* reduced-density amorphous InGaZnO₄ (ρ = 5.24 g cm⁻³), O atom (neighbours Ga at 1.84 Å (which has 4 O), Ga at 1.85 Å (4 O), In at 2.16 Å (5 O); 2.94 Å from the defect) at an O vacancy (charge 0; the missing O was bonded to 2 Ga and 1 Zn; nearest metals Zn at 1.4 Å, Ga at 1.7 Å, Ga at 2.8 Å, Ga at 3.6 Å and In at 3.7 Å): LAK ΔSCF on r²SCAN geometries (remark: not checked against measurements; a learned potential made the glass) O 1s core-level binding energy shift relative to the O average in the defect-free film 0.68 eV